DFT results

crystal; functional; remark; result
rubidium hexachlorotellurate (111)/yttrium phosphate (100) heterostructure; r²SCAN+rVV10 with HSE06 band edges; -; "hole barrier from Rb2TeCl6 into YPO4 0.78 eV; electron barrier from YPO4 into Rb2TeCl6 -4.01 eV"
In0.625Al0.375As0.5625Sb0.4375/Al0.0625Ga0.9375Sb on InAs0.6875Sb0.3125(001); HSE06+SOC; -; "electron barrier from In0.625Al0.375As0.5625Sb0.4375 into Al0.0625Ga0.9375Sb 0.180 eV; hole barrier from In0.625Al0.375As0.5625Sb0.4375 into Al0.0625Ga0.9375Sb -0.404 eV; calculated band gap Eg of In0.625Al0.375As0.5625Sb0.4375 0.621 eV; calculated band gap Eg of Al0.0625Ga0.9375Sb 0.397 eV"
germanium selenide (100)/silver aluminum selenide (103) heterostructure; r²SCAN+rVV10 with HSE06 band edges; -; "hole barrier from GeSe into AgAlSe2 0.95 eV; electron barrier from AgAlSe2 into GeSe -0.03 eV"
niobium carbide (100) deposited on AlInP2(112) [zincblende (110)]; r²SCAN+rVV10 with HSE06 band edges; this method failed a lab check: a barrier's change between two metals on one substrate; "n-type SBH 1.15 eV; p-type SBH 1.04 eV"
Pm-3m ScAl3(111) on Pm-3m TbZn(111); r²SCAN+rVV10; -; "work of separation 2.35 J m⁻²; shortest interfacial contact distance 2.61 Å; contact potential difference (CPD) 0.53 eV"
InGaO3(0001) covered by bismuth oxytelluride (112); r²SCAN+rVV10; -; "work of separation 0.71 J m⁻²; shortest interfacial contact distance 2.23 Å; interface dipole (ID) 0.21 eV"
Lu5Si3 on AlGaN2(000-1); r²SCAN with HSE06 band edges; this method failed its lab check; "n-type SBH 1.48 eV; p-type SBH 2.71 eV"
VPd2 on aluminum nitride (10-10); r²SCAN with HSE06 band edges; this method failed its lab check; "n-type SBH 3.04 eV; p-type SBH 2.57 eV"